compound & symmetry & case & functional & remark & specific surface energy [J/m²] \\
\hline
BeHfSi & P63/mmc & (11-20) surface, 9.2 Å film & LAK & doubtful: it includes the strain energy of another functional's geometry & 2.4 \\
HfNbCN & P3m1 & (11-20) surface, 7.8 Å film & HSE06 hybrid DFT & doubtful: it includes the strain energy of another functional's geometry & 3.1 \\
ordered Hf$_{0.25}$Zr$_{0.5}$Ti$_{0.25}$N (010) surface & C2/m, No. 12 & slab thickness = 7.9 Å & r2SCAN+D3(BJ) & doubtful: it includes the strain energy of another functional's geometry & 3.2 \\
SnZr$_4$C$_2$Sb (11$\bar{2}$0) surface & P$\bar{6}$m2, No. 187 & slab thickness = 6.7 Å & HSE06 hybrid DFT & doubtful: it includes the strain energy of another functional's geometry & 1.9 \\
WSi (001) surface & P4/nmm, No. 129 & slab thickness = 11.2 Å & DFT-LDA & doubtful: it includes the strain energy of another functional's geometry & 4.5 \\
MgBaF$_4$ (010) surface & Cmc2$_1$, No. 36 & slab thickness = 21.9 Å & r2SCAN+SOC & doubtful: it includes the strain energy of another functional's geometry & 0.4 \\
Nb$_2$TaV$_2$C$_5$ (100) surface & C2/m, No. 12 & slab thickness = 13.3 Å & PET-OMat-S (machine-learned potential) & - & 2.8 \\
AuNi$_2$Pt$_3$ (110) surface & P4/mmm, No. 123 & slab thickness = 5.8 Å & EAM (force field) & - & 2.0 \\
NiCoRu$_2$Ge$_4$ (010) surface & Cm, No. 8 & slab thickness = 9.3 Å & HSE06 hybrid DFT & doubtful: it includes the strain energy of another functional's geometry & 1.8 \\
RuCo2Ni2 & C2/m & (100) surface, 7.2 Å film & r2SCAN meta-GGA & doubtful: it includes the strain energy of another functional's geometry & 2.5 \\
GaCd$_2$AgSe$_4$ (100) surface & I$\bar{4}$2m, No. 121 & slab thickness = 6.0 Å & HISS & doubtful: it includes the strain energy of another functional's geometry & 0.6 \\
CaAl2Se4 & I422 & (100) surface, 7.4 Å film & HISS & doubtful: it includes the strain energy of another functional's geometry & 0.1 \\
CaSr$_6$Ba$_2$ (001) surface & C2/m, No. 12 & slab thickness = 11.9 Å & HSE06 hybrid DFT & doubtful: it includes the strain energy of another functional's geometry & 0.4 \\
TiTa$_2$O$_6$ (001) surface & P4$_2$/mnm, No. 136 & slab thickness = 13.3 Å & GGA-PBEsol & doubtful & 1.5 \\
MgRb$_2$CsBr$_5$ (100) surface & Immm, No. 71 & slab thickness = 10.5 Å & r2SCAN meta-GGA & - & 0.2 \\
Cs$_2$Sb (110) surface & Pnma, No. 62 & slab thickness = 8.8 Å & HISS & doubtful: it includes the strain energy of another functional's geometry & 0.2 \\